Simulation summary

According to HSE06, a neutral O vacancy (next to 1 Ta and 1 Ti) in Sr3Ta2TiO9 (space group P-3m1) (30-atom cell) has a near-Fermi-level density of states (DOS, window half-width ≈ 0.4 eV) of 0.267 states/eV per atom.

At the r2SCAN+rVV10 level, a Pt-for-Pd substitution (site 1 of 2) in Pd2In (space group Pnma) (1 out of 16) shows a near-Fermi-level density of states (DOS, window half-width ≈ 0.4 eV) of 0.363 states/eV per atom.

According to rev-vdW-DF2, V6IrGe (space group Pm-3) has a near-Fermi-level density of states (DOS, window half-width ≈ 0.4 eV) of 1.038 states/eV per atom.

According to optB86b-vdW, WOBr2I2 (space group C2/m) has a near-Fermi-level density of states (DOS, window half-width ≈ 0.4 eV) of 0.299 states/eV per atom.

According to r2SCAN, a Be-for-Si substitution in Y5Si3 (space group P63/mcm) (1 out of 18) has a near-Fermi-level density of states (DOS, window half-width ≈ 0.4 eV) of 0.599 states/eV per atom.

At the PBEsol level, a Ca-for-Sr substitution (next to 4 Rh and 4 Si) in Sr2Rh2GeSi (space group P4mm) (1 out of 8) shows a near-Fermi-level density of states (DOS, window half-width ≈ 0.4 eV) of 0.520 states/eV per atom.

At the TASK level, Mg2Al3B10 (space group P6/mmm) shows a near-Fermi-level density of states (DOS, window half-width ≈ 0.4 eV) of 0.076 states/eV per atom.

According to r2SCAN+SOC, ordered Hf0.75Ti0.25Ir3 (space group P4/mmm) has a near-Fermi-level density of states (DOS, window half-width ≈ 0.4 eV) of 0.702 states/eV per atom.

According to PBEsol, Ag substituting for Ti in TiS (space group P63/mmc) (1 in 18) has a near-Fermi-level density of states (DOS, window half-width ≈ 0.4 eV) of 0.604 states/eV per atom.

At the r2SCAN+rVV10 level, Ag substituting for Ta in TaS2 (space group R-3m) (1 in 8) shows a near-Fermi-level density of states (DOS, window half-width ≈ 0.4 eV) of 0.448 states/eV per atom.

According to LDA, YCo2Ir3 (space group Cmmm) has a near-Fermi-level density of states (DOS, window half-width ≈ 0.4 eV) of 1.475 states/eV per atom.

At the HSE12 level, MgCo6AsP3 (space group P-6m2) shows a near-Fermi-level density of states (DOS, window half-width ≈ 0.4 eV) of 0.275 states/eV per atom.

At the r2SCAN level, Si substituting for Al in Ti2IrPtCu2Al2 (space group P-4m2) (1 in 8) shows a near-Fermi-level density of states (DOS, window half-width ≈ 0.4 eV) of 0.467 states/eV per atom.

At the HSE06 level, a Hf-for-Ca substitution in CaAg2 (space group Imma) (1 out of 8) shows a near-Fermi-level density of states (DOS, window half-width ≈ 0.4 eV) of 0.435 states/eV per atom.

At the AM05 level, Pt7Cu (space group Fm-3m) shows a near-Fermi-level density of states (DOS, window half-width ≈ 0.4 eV) of 1.189 states/eV per atom.

According to HSE06, WCrB (space group Pnma) has a near-Fermi-level density of states (DOS, window half-width ≈ 0.4 eV) of 0.445 states/eV per atom.

According to r2SCAN+D3(BJ)-ATM, a neutral La vacancy (14-fold site) in La3Cu4P4 (space group Immm) (33-atom cell) has a near-Fermi-level density of states (DOS, window half-width ≈ 0.4 eV) of 0.301 states/eV per atom.

In the lab, FeSn2 (I4/mcm) shows an ordered moment of 1.64 μB (C16 (CuAl2 type), for Fe, 5 K). At the HSE06 level, iron distannide (space group I4/mcm) (remark: not the ground state) shows a near-Fermi-level density of states (DOS, window half-width ≈ 0.4 eV) of 0.355 states/eV per atom, an electron spin polarization in an energy window around E_F of -0.76 % and a highest spin moment of any atom of 2.953 Bohr magnetons.

According to optB88-vdW, neutral antisite Ag on the Ga sublattice (5-fold site) in Sr2AgZn4Ga3 (space group P-4m2) (cell size N_atoms = 30) has a near-Fermi-level density of states (DOS, window half-width ≈ 0.4 eV) of 0.414 states/eV per atom.

At the HSE06 level, VFeMo6B8 (space group Cm) shows a near-Fermi-level density of states (DOS, window half-width ≈ 0.4 eV) of 0.338 states/eV per atom, an electron spin polarization in an energy window around E_F of -5.71 % and a highest spin moment of any atom of 3.117 Bohr magnetons.

According to LDA, NaCl-type aluminum phosphide (remark: doubtful) has a near-Fermi-level density of states (DOS, window half-width ≈ 0.4 eV) of 0.348 states/eV per atom.

According to WC, Ti6NbMoC4 (space group R3m) has a near-Fermi-level density of states (DOS, window half-width ≈ 0.4 eV) of 0.746 states/eV per atom.

According to LAK, La4PoTe3 (space group Pm-3m) has a near-Fermi-level density of states (DOS, window half-width ≈ 0.4 eV) of 0.635 states/eV per atom.

According to HSE06, a Mo-for-W substitution (next to 8 Nb) in ordered Ta0.25Nb0.75W (space group Pmmm) (6.25% Mo doping) has a near-Fermi-level density of states (DOS, window half-width ≈ 0.4 eV) of 0.651 states/eV per atom.